crystal; system; method; remark; log10 D_0 (cm²/s), q = +1, 100–400 °C
H_i in a-In-Ga-O (In:Ga = 1:1); realization no. 7 of the 180-atom cell; HISS + transition-state theory with r2SCAN prefactors; "a learned potential made the glass; the activation energy is too high, to judge by measurements"; -1.1
H_i in a-In-Ga-O (In:Ga = 1:2); realization no. 5 of the 180-atom cell; r2SCAN + transition-state theory; "a learned potential made the glass; the activation energy is too high, to judge by measurements"; -0.7
interstitial H in amorphous In-Ga-Zn oxide (In:Ga:Zn = 1:1:2); 162-atom sample no. 8; HSE06 + transition-state theory with r2SCAN prefactors; "a learned potential made the glass; the activation energy is too high, to judge by measurements"; -1.9